| crystal | case | functional | remark | mean E_seg per solute from the lowest-energy site in bulk Mo, negative if bound [eV] |
|---|---|---|---|---|
| F at the asymmetric 52.2° grain boundary (3 -4 0)/(2 -11 10) (Σ75) in bcc Mo | lowest arrangement found, 1.34 solute atoms per nm² | RPBE | not checked against measurements | -2.91 |